DFT results

SnO [No. 198]
functional: optB86b-vdW
net spin moment: 0.00 μ_B/atom